Task: estimate the DD-PBE0 on HSE06 geometries result for rhodium incorporated on the indium sublattice in bixbyite In$_{2}$O$_{3}$ (space group Ia$\bar{3}$, cubic) (charge +2, spin 1, on the In site with 6 O at a mean 2.18 Å, about Ci symmetry, nucleus: Rh with 6 O at 1.87 to 2.03 Å, part of the defect and with the most spin) (remark: transition-metal guests' couplings missed their lab check; the orbital term is left out, and may be large).
Answer: isotropic ¹⁰³Rh hyperfine coupling a 35.2 MHz and anisotropic ¹⁰³Rh hyperfine constant b (A∥ = a + 2b) -10.4 MHz

Q: What does rev-vdW-DF2 give for SiH$_{3}$CH$_{3}$ adsorbed on the N(CH$_{3}$)$_{2}$-precovered Si-terminated Mo$_{3}$Si(110) surface (3.7 N(CH$_{3}$)$_{2}$/nm²) (1.35 nm² cell) (remark: the layer rearranges into a higher form than its reference, and a lower one may exist; the search may have missed a lower arrangement of the layer)?
A: The net QTAIM charge on the adsorbate is -0.38 e, the adsorption-induced work function change is 0.33 eV and the highest harmonic vibrational frequency of the adsorbate is 3045 1/cm.

Q: What does ωB97M-V//ωB97X-D3(BJ) give for the gas-phase ligand exchange Ir(acac)(cod) + SiH3N(CH3)2 → Ir(N(CH3)2)(cod) + SiH3OC(CH3)(CHC(CH3)(O)) (acac: acetylacetonate, cod: 1,5-cyclooctadiene) (remark: not checked against measurements)?
A: The enthalpy of reaction at 298 K is 171.6 kJ mol⁻¹, the Gibbs free energy of reaction at 100 °C and 1 bar is 165.2 kJ mol⁻¹, the Gibbs free energy of reaction at 200 °C and 1 bar is 163.8 kJ mol⁻¹, the Gibbs free energy of reaction at 300 °C and 1 bar is 162.3 kJ mol⁻¹ and the Gibbs free energy of reaction at 400 °C and 1 bar is 160.9 kJ mol⁻¹.

Task: estimate the LAK on r2SCAN geometries result for rutile GeO2 (P42/mnm) with Cl on 1.04% of the O sites (7.5×10²⁰ cm⁻³) (periodic array of neutral dopants, at the undoped r2SCAN lattice, no spin-orbit coupling) (remark: the same calculation in HSE06 missed its lab check).
Answer: calculated energy gap change of the dopant-free host with an equal number of excess electrons in a homogeneous neutralizing background 0.003 eV, optical band gap widening (undoped host, same electron concentration, jellium background) 1.027 eV, electron optical effective mass (undoped host, same electron concentration, jellium background) 0.415 m_e and unscreened plasma frequency of the undoped host with the same number of electrons in a jellium background 1.57 eV

Task: estimate the harmonic transition-state theory on optB88-vdW//rev-vdW-DF2 result for Al(C$_{2}$H$_{5}$)(CH$_{3}$)* → Al(C$_{2}$H$_{5}$)* + CH$_{3}$* on D0₂₃ ZrAl$_{3}$(110) (Al-terminated) (remark: the same calculation in rev-vdW-DF2 missed its lab check on barriers).
Answer: log10 of the rate constant of the forward reaction in s⁻¹ at 200 °C 11.9, log10 of the rate constant of the forward reaction in s⁻¹ at 300 °C 11.9, log10 of the rate constant of the forward reaction in s⁻¹ at 400 °C 11.9 and log₁₀(k_−1/s⁻¹), reverse step, per site with θ = 1 for each reacting adsorbate, T = 300 °C 10.6

Task: estimate the r2SCAN ΔSCF on r2SCAN+rVV10 geometries result for a C atom (bonded to H, N and C; one of 2 alike) of intact adsorbed pyridine on OH-terminated amorphous Ta$_{2}$O$_{5}$ (4.7 OH nm⁻²) (coverage 0.79 per nm²) (remark: its lab check passed, but had no case like this; one small patch, and a learned potential made the glass; the surface is metastable, as it has a lower form).
Answer: C 1s binding energy (referenced to the vacuum level of the adsorbate-free surface, calibrated to one measured line) 290.43 eV

Task: estimate the rev-vdW-DF2//r2SCAN+rVV10 result for a reorganized form of the bare monoclinic ZrO$_{2}$ (001) facet after removal of 11.2 O/nm² and addition of 2 F in place of each (1.07 nm² cell) (remark: a rebuilt layer, which a real surface needn't reach).
Answer: vacuum potential energy step change from the unmodified surface, relative to the deep-slab potential -0.22 eV

Q: What does HSE06 give for a P vacancy near the interface of Al2O3 on In-terminated InP(001) (7.9 Å into the InP from interface 2, the lower cation-terminated (001) face of InP against Al2O3, at a site bonded to 4 In) (remark: one site in one model)?
A: The net spin magnetic moment in charge state +2 is 1 μB, the shortest In···In separation across the vacancy, charge state +2 is 4.43 Å and the Hirshfeld spin on the main spin-bearing atom, In, q = +2 is 0.28 μB.

Task: estimate the LDA result for sphalerite-type Zn$_{0.67}$Mg$_{0.33}$O with Sc occupying 4.17% of the cation sublattice and compensating vacancies occupying 2.08% of it (stress-free, one quasi-random Zn29Mg16Sc2O48 cell) (remark: not checked against measurements).
Answer: unit-cell edge length a 4.512 Å

Task: estimate the r2SCAN result for interstitial H at the single Shockley stacking fault (4,2) on (0001) in SiC (space group P63mc) (6H polytype, Zhdanov numbers counted towards the Si face, charge +1).
Answer: net Bader charge of H on the most stable site near the fault center -0.03 e and distance from H to the closest atom, lowest site near the center of the fault 1.112 Å

Q: What does HSE06 ΔSCF on r2SCAN+rVV10 geometries give for an S atom (in C2H5S; bonded to C, and to C of the surface) of reacted EtSH (split into C2H5S (on C) and H (on C)) on clean diamond(100)-(2×1) surface with symmetric dimers (coverage 0.99 per nm²) (remark: not checked against measurements; other products may be lower)?
A: The ΔBE(S 2p3/2) vs. S bonded to H and C in EtSH(g) is -1.09 eV.

Task: estimate the r2SCAN result for an O vacancy with added 2 H near the interface of HfO2/SiO2 on Si(001) (0.1 Å into the amorphous SiO2 from interface 1, the upper (001) face of Si against SiO2) (remark: one site in one model; one charge is only metastable; the passivant doesn't stay bonded at the defect; the same calculation in HSE06 missed its lab check).
Answer: (+2/+1) charge transition level above the Si VBM -0.14 eV, (+2/0) charge transition level above the Si VBM -1.35 eV and (+1/0) charge transition level above the Si VBM -2.55 eV

Q: What does r2SCAN + harmonic transition-state theory give for an O vacancy near the interface of SiO$_{2}$ on 4H-SiC, polar (0001)/(000-1) faces (5.6 Å into the amorphous SiO2 from interface 2, the C face, (000-1), of 4H-SiC against SiO2, total charge 0, reaction: Si-Si + H2O → Si-OH + H-Si) (remark: one path at one site in one model; an end point may not be fully relaxed; only H's modes are counted; no tunnelling; not checked against measurements)?
A: The forward kinetic isotope effect, k$_{H}$/k$_{D}$, at 125 °C is 4.5, the forward kinetic isotope effect, k$_{H}$/k$_{D}$, at 400 °C is 2.6, the H/D KIE for the reverse step at 125 °C is 2.3 and the H/D KIE for the reverse step at 400 °C is 1.8.

Task: estimate the harmonic transition-state theory on optB88-vdW//rev-vdW-DF2 result for the reaction Mo(Cp)* + H* → Mo* + CpH* on Mo(110) (remark: the same calculation in rev-vdW-DF2 missed its lab check on barriers; an adsorbate's ring lies on the surface, and has nearly left its metal; the saddle is only one stage's, and another may be higher; the barrier may be far too high, as the path may not begin at the reactant's lowest pose; DFT didn't follow the whole path).
Answer: log10 of the forward rate constant in s⁻¹ at 200 °C, per site at unit coverages 2.5, log10 of the forward rate constant in s⁻¹ at 300 °C, per site at unit coverages 4.3 and log10 of the forward rate constant in s⁻¹ at 400 °C, per site at unit coverages 5.5

Task: estimate the r2SCAN+rVV10 result for the etch step (*O)2SiCl2 + HCl(g) + H2O(g) → (*O)SiCl3 + *OH + H2O(g) (HCl breaking the Si-O back bond, with H2O as the proton's relay; once the site has reacted with 1 HCl) on Cl-terminated α-cristobalite SiO$_{2}$(101) (4.9 Cl nm⁻²) (1.63 nm² cell).
Answer: calculated electronic gap of the starting thin slab model, counting surface states 6.44 eV, calculated E$_{g}$ of the thin slab at the TS, surface states included 5.46 eV and calculated thin-slab band gap including surface states after the reaction step and removal of any gaseous product 6.22 eV

Q: What does harmonic transition-state theory on optB88-vdW//rev-vdW-DF2 give for the reaction Al(C2H5)(EtCp)* → Al(C2H5)* + (EtCp)* on Al/Ir-terminated IrAl(110) (remark: the same calculation in rev-vdW-DF2 missed its lab check on barriers; an adsorbate's ring lies on the surface, and has nearly left its metal)?
A: The log10 of the rate constant of the forward reaction in s⁻¹ at 200 °C is 10.0, the log10 of the rate constant of the forward reaction in s⁻¹ at 300 °C is 10.7 and the log10 of the rate constant of the forward reaction in s⁻¹ at 400 °C is 11.1.

Task: estimate the LAK on r2SCAN geometries result for an O atom (bonded to 3 Zn; to 1 In and 3 Zn without the defect; 2.26 Å from the defect) at an O vacancy (charge +2; the missing O was bonded to 1 In and 2 Zn; nearest metals Zn at 2.0 Å, In at 2.1 Å, Zn at 2.4 Å, Zn at 3.4 Å and Zn at 3.4 Å) in amorphous In-Zn-O with In:Zn = 1:1 (remark: such values missed their lab check; a learned potential made the glass; includes a lasting rearrangement of the glass).
Answer: ¹⁷O quadrupole coupling constant (C_Q) 2.82 MHz

Task: estimate the r2SCAN result for an O atom (bonded to 2 In and 1 Zn; to 2 In and 2 Zn without the defect; 1.61 Å from the defect) at interstitial H (charge +1; as a hydroxyl; nearest metals Zn at 2.3 Å, In at 2.7 Å, Zn at 2.8 Å, In at 2.9 Å and Zn at 3.0 Å) in amorphous In-Zn oxide (In:Zn = 1:2) (remark: not checked against measurements; a learned potential made the glass; includes a lasting rearrangement of the glass; without the cell's charged background, about 0.2 eV higher per unit of positive charge; with the core hole its sign may differ).
Answer: initial-state O 1s core-level binding energy shift relative to the O average in the defect-free film -0.42 eV and change in the atom's initial-state O 1s binding energy on introducing the defect -0.45 eV

Q: What does HSE06 give for chromium incorporated on the aluminum sublattice in AlN (charge +1, spin 1, about C3v symmetry, nucleus: Al with 4 N at 1.88 to 1.93 Å, 3.13 Å from the atom with the most spin, mean of 6 alike)?
A: The aluminum-27 nuclear quadrupole coupling eQV_zz/h is 4.12 MHz, the nuclear quadrupole coupling asymmetry η is 0.58, the Voronoi spin population of the atom is 0.005 electrons, the s-orbital spin population in the atom's PAW sphere is 0.002 electrons and the p contribution to the site's PAW-sphere spin magnetisation is 0.003 electrons.

Task: estimate the one-shot HSE06 on r2SCAN+rVV10 orbitals and geometries result for an unsupported 5-cation-layer slab model of the (111) surface of cubic fluorite CeO$_{2}$ (Fm-3m) (with 3 × (O replaced by 2 F) on each face per 51 Å² cell) (remark: this method missed its lab check; the k-mesh can miss a band edge).
Answer: IP (bulk VBM, average of both sides) 8.24 eV

Task: estimate the rev-vdW-DF2 result for the surface reaction CH$_{2}$C(O)CHC(CH$_{2}$)O(ads) + O(ads) → CH$_{2}$C(O)CHC(CH)O(ads) + OH(ads) on Pt(111).
Answer: d$_{TS}$(C-H), breaking bond 1.49 Å, H-O separation at the saddle point for the nascent bond 1.15 Å, rigid-slab imaginary frequency at the first-order saddle point, given as a positive number 1078 1/cm, transition-state net Bader charge of the adsorbate -1.02 e and zero-point vibrational energy correction to the forward reaction barrier -0.18 eV

Q: What does HSE06 give for near-interfacial arsenic vacancy in the HfO$_{2}$/GaAs(110) system (0.9 Å into the GaAs from interface 1, the upper (110) face of GaAs against HfO2, at a site bonded to 3 Ga + 1 Hf) (remark: one site in one model; includes a wider rearrangement of the stack; the defect moves or rebonds away from this site; not converged with the cell's size; this method missed its lab check; includes rebonding)?
A: The ΔQ (-1/-3) is 13.8 amu^½ Å.

Task: estimate the HSE06 result for tin incorporated on the hafnium sublattice in HfSiO$_{4}$ (space group I4$_{1}$/amd, tetragonal) (charge -1, spin 1/2, about D2d symmetry, nucleus: O with 1 Si at 1.61 Å, 1 Hf at 2.08 Å and 1 Sn at 2.39 Å, 2.39 Å from the atom with the most spin, mean of 4 alike) (remark: this charge is never the stable one).
Answer: ¹⁷O principal hyperfine coupling constant (smallest in magnitude) -20.8 MHz, ¹⁷O A-tensor eigenvalue of intermediate magnitude -20.9 MHz, largest-magnitude principal value of the ¹⁷O hyperfine tensor -40.0 MHz and core-polarisation term of the isotropic ¹⁷O HFCC 4.68 MHz

Task: estimate the rev-vdW-DF2 result for Ir(C$_{2}$H$_{4}$)$_{2}$(acetylacetonate) adsorbed on the Ir(111) surface pre-covered by 11.2 Al atoms per nm² (1.61 nm² cell, acac: acetylacetonate) (remark: this method missed its lab check on clean surfaces; the surface itself rearranges; an adsorbed state may be short-lived; the search may have missed a lower arrangement of the layer).
Answer: adsorption energy E$_{ads}$ (negative = bound) -3.65 eV

Q: What does r2SCAN give for an O atom (neighbours Ga at 1.88 Å (which has 4 O), Zn at 1.92 Å (3 O), In at 2.06 Å (4 O); 2.83 Å from the defect) at an O vacancy (charge +2; the missing O was bonded to 2 In and 1 Zn; nearest metals In at 2.2 Å, In at 2.3 Å, Zn at 2.5 Å, Zn at 2.9 Å and Ga at 3.5 Å) in In-Ga-Zn oxide (amorphous, 2:1:2 metal atomic ratio) (remark: such values missed their lab check; a learned potential made the glass)?
A: The ¹⁷O quadrupole coupling constant (C_Q) is 6.11 MHz and the asymmetry parameter of the nuclear quadrupole interaction is 0.36.

Task: estimate the binary-encounter-Bethe (BEB) theory on G0W0 levels//ωB97X-D3(BJ) result for gaseous SiCpF3 (name: (cyclopentadienyl)trifluorosilane) (remark: not checked against measurements).
Answer: Maxwellian EII rate coefficient at kT_e = 2 eV 3.3e-16 m³/s, Maxwellian EII rate coefficient at kT_e = 3 eV 2.6e-15 m³/s, Maxwellian EII rate coefficient at kT_e = 5 eV 1.8e-14 m³/s and Maxwellian EII rate coefficient at kT_e = 10 eV 1e-13 m³/s

Q: What does DD-PBE0 on HSE06 geometries give for Te on O's site in monoclinic HfO2 (space group P21/c) (charge -1, spin 1/2, on the O site with 3 Hf at a mean 2.08 Å, about C1 symmetry, nucleus: Hf with 7 O at 2.05 to 2.24 Å, 3.45 Å from the atom with the most spin) (remark: hardly checked against measurements for such a metal; the orbital term is left out, and may be large; the isotropic part lacks core polarization)?
A: The A$_{iso}$(¹⁷⁷Hf) is 8.65 MHz and the axial part (A∥ − A$_{iso}$)/2 of the ¹⁷⁷Hf hyperfine tensor is -0.30 MHz.

Task: estimate the HSE06 (relaxed in HSE06) result for O interstitial in amorphous In-Ga-Zn-O (In:Ga:Zn = 4:2:3) (at a site where it rests at charge 0 as a peroxide ion, with O bonded to In at 2.14 Å, In at 2.25 Å, In at 2.34 Å, and O bonded to In at 2.15 Å, Fermi level at the conduction band minimum, against ½O2) (remark: a learned potential made the glass; not checked against measurements, and a related check on crystals missed; one site in one model).
Answer: formation energy in charge state 0 0.94 eV and formation energy in charge state -1 0.68 eV

Task: estimate the PBEsol at r2SCAN's lattice result for the hydrogen–hydrogen complex ($\mathrm{H_{i}}$–$\mathrm{H_{i}}$) in zinc-blende BN (charge 0, C3v symmetry).
Answer: d(H–N) at the defect 1.001 Å, r(H···N), nearest acceptor faced by the defect's H closest to N 2.022 Å and minimum H-B bond distance at the defect site 1.110 Å

Task: estimate the RPBE on r2SCAN geometries result for iron interstitial migration in TiSi$_{2}$ (space group Cmcm, orthorhombic) (axes a < c < b) (remark: not checked against measurements; a structure wasn't relaxed in its final electronic state).
Answer: migration energy along [100] 3.71 eV, upper bound on the migration barrier within the (010) plane 3.77 eV, upper bound on the migration barrier for three-dimensional diffusion 3.79 eV and dissolution energy of Fe at the rate-limiting saddle point (reference: bulk iron) 3.71 eV

Q: What does PBEsol give for the band of the wag of BH2 bonded to two Si (mixed with the antisymmetric Si-B stretch of BH2 bonded to two Si; one mode per cell) at the reacting site after the step BH3(g) + H* → BH2* + H2(g) (at a surface Si atom) on H-passivated Si(001)-2×1 (2.4 nm² cell) (remark: not checked against measurements; other bonds also changed, which the equation doesn't show; the product may have lower forms)?
A: The infrared band strength per cell for out-of-plane polarisation is 7.9 km/mol.

Task: estimate the r2SCAN+rVV10 result for a neutral Al atom on Ga's site in bare GaP (001) slab with a mixed-dimer 2×4 reconstruction (2.36 nm² cell).
Answer: mean Al–host bond length with Al in the top atomic layer 2.47 Å, mean length of the Al atom's bonds to the host (in the second atomic layer (a fourfold site next to one cation)) 2.46 Å, mean length of the Al atom's bonds to the host (in the second atomic layer (a fourfold site next to two cations)) 2.48 Å, mean length of the Al atom's bonds to the host (in the second atomic layer (a threefold site next to one cation)) 2.42 Å, average Al–host bond length in the fourth layer 2.40 Å and mean bond length ⟨d(Al–host)⟩ for Al at a site in the 6th atomic layer 2.37 Å